DFT results

With r2SCAN, we obtain for Mg₂O₃Zn (space group P2₁/m) a volume per atom of 9.4 A^3/atom.

Calculations on BiGe₂SbSeTe₄ (space group Cm) with PBEsol yield a formation enthalpy of -0.11 eV/atom.

Calculations on the (001) surface of CaBi2 (space group Cmcm) (4.5 Å film) with revPBE+D3(BJ) yield a WF of 3.54 eV.

With LDA, we obtain for the (010) surface plane of monoclinic O₂Zr (space group P2₁/c) (d_slab = 5.2 Å) an EA of 1.49 eV. In the lab, O2Zr (phase not stated) shows an electron affinity of 2.07 eV.